{"formula": "In6Te3Se2S", "case": "sheet", "xc": "GGA-PBEsol", "energy of mixing from In2TeSe and In2TeS as such sheets [meV/atom]": 1.806}
{"formula": "ordered InTe0.5Se0.375S0.125", "case": "freestanding sheet", "xc": "HSE", "remark": "doubtful: it includes the strain energy of another functional's geometry", "energy of mixing from In2TeSe and In2TeS as such sheets [meV/atom]": -0.366}